First-principles data

Crystal; Symmetry; Method; Repulsion by spin fluctuations μₛ
Ni6InTe2; I4mm; LDA; 0.17
C40 VSi2; P6422; LDA; 0.43
Ba2NiRh; R3m; LDA; 0.95
orthorhombic MoRuP; -; LDA; 0.55